Task: estimate the PBE result for LaMgGa (space group P-6m2).
Answer: theoretical Eg 0.00 eV

Q: What does HSE06 give for an ultrathin sheet of Sb₂Te₃ (antimony(III) telluride)?
A: The theoretical Eg is 0.99 eV.

Task: estimate the HSE06@PBE result for GeSi₇ (space group Amm2).
Answer: theoretical Eg 1.06 eV

Task: estimate the PBEsol result for RbBiF₄ (space group R-3m).
Answer: theoretical Eg 4.60 eV